At the TASK level, B2Al4As5P (space group P3m1) shows an average electron effective mass of 0.14 m0.

According to mBJ, TlNiAlF6 (space group P312) (+2.4% biaxial strain in the (0001) plane) has an average electron effective mass of 6.55 m0.

According to LDA, KLiCdS₂ (space group C2/m, no. 12) has an average electron effective mass of 0.26 m0.

According to r2SCAN+rVV10, C₄Cl₃CoO₄Si (space group R3, no. 146) (ε_[11-20] = +1.5%, uniaxial) has an average electron effective mass of 6.79 m0.

At the MGGAC level, BeHgCdS₃ (space group Imm2, no. 44) shows an average electron effective mass of 0.22 m0.

According to PBEsol, Sc₃Y₂Ga₂N₇ (space group R3m, no. 160) has an average electron effective mass of 0.33 m0.

At the r2SCAN level, BaZrN₂ (space group P4/nmm, no. 129) (+3% strain along the [001] axis, no transverse cell relaxation) shows an average electron effective mass of 0.34 m0.

At the LDA level, KInBiH (space group P3m1, no. 156) (remark: doubtful: the gap is so narrow that the bands may be inverted) shows an average electron effective mass of 0.04 m0.

According to HSE06, YBiO2Se (space group Cmcm) (+1.2% biaxial strain in the (100) plane) has an average electron effective mass of 0.58 m0.

According to mBEEF, C2H6Br5SeTa (space group Cmc21) (remark: doubtful) has an average electron effective mass of 4.18 m0.

According to rSCAN, MgPb3S4 (space group C2/m) (+2% biaxial strain in the (001) plane, other dimensions held) has an average electron effective mass of 0.28 m0.

According to LDA, h-BN ((0001)-plane biaxial strain: -1.5%) has an average electron effective mass of 0.48 m0.

At the LDA level, Mg₂Al₂Se₅ (space group P-3m1, no. 164) (at 3 GPa) shows an average electron effective mass of 0.18 m0.

According to r2SCAN+SOC, SnPb₂TeO₄Br₂ (space group Amm2, no. 38) ((100) in-plane biaxial strain of +2.4%, no out-of-plane cell relaxation) has an average electron effective mass of 0.37 m0.

At the MS0 level, InGa₃S₄ (space group R3m, no. 160) (at 8 GPa) shows an average electron effective mass of 0.46 m0.

According to PBEsol, γ-Ge₃N₄ (space group Fd-3m, no. 227) ((110)-plane biaxial strain: -1.6%) has an average electron effective mass of 0.35 m0.